WMoSTe3 (P3m1, no. 156), neutral Mo on the W site (MoW), 24-atom supercell, elemental reference states
functional: PBE
remark: doubtful: it includes the strain energy of another functional's geometry
formation enthalpy: -0.46 eV